DFT results

| Crystal | Space group | Case | Method | Remark | Result |
|---|---|---|---|---|---|
| Co$_{2}$NiCu | Pmm2, #25 | - | PW91 | - | net spin moment 0.96 Bohr magnetons per atom |
| Ta2NbN3 | P-62m | -0.5% biaxial strain in the (0001) plane | PBEsol | - | atomic volume 10.6 Å^3/atom |
| SiS2-type BeCl$_{2}$ | - | under biaxial strain of +2% in the (100) plane | MACE-MPA-0+D3(BJ) (machine-learned potential) | - | lowest ω$_{opt}$(Γ) (< 0 if imaginary) 64.18 1/cm |
| LaCuHf$_{2}$O$_{6}$ | P4/mmm, #123 | - | HSEsol | - | calculated bandgap 2.62 eV |
| calcite-type ZnCO$_{3}$ | - | pressure: 5 GPa | PBE0@PBE | - | calculated bandgap 6.77 eV |
| PdNi | P$\bar{6}$m2, #187 | under biaxial strain of +2.25% in the (10$\bar{1}$0) plane | MEAM (force field) | - | atomic volume 13.5 Å^3/atom |
| BaSrMo$_{2}$O$_{6}$ | Fm$\bar{3}$m, #225 | - | PET-OMat-S (machine-learned potential) | - | atomic volume 13.8 Å^3/atom |
| elpasolite Cs2LiYCl6 | Fm-3m | +0.5% biaxial strain in the (110) plane | PBE | - | strain energy 0.123 meV atom⁻¹; average in-plane normal stress (+ tensile, − compressive) 0.182 GPa |
| GaAlAsSb | P3m1, #156 | biaxially strained by -1.5% in the (0001) plane, cell otherwise fixed | PET-MAD-S 1.6 (machine-learned potential) | - | strain energy 5.113 meV atom⁻¹; average in-plane normal stress (+ tensile, − compressive) -2.163 GPa |
| PbCdSnH$_{2}$ | P3m1, #156 | - | vdW-DF-cx | - | formation energy from the elements 0.24 eV atom⁻¹ |
| Cs$_{2}$MnNiI$_{6}$ | P$\bar{3}$m1, #164 | ε_[1$\bar{1}$00] = -3.6%, uniaxial | PET-OMat-S (machine-learned potential) | - | strain energy 2.258 meV atom⁻¹; uniaxial tensile stress (negative in compression) -0.574 GPa |
| half-Heusler TaFeSb | - | - | PBE | without LO-TO splitting | highest-frequency Γ mode without LO–TO splitting 265 1/cm |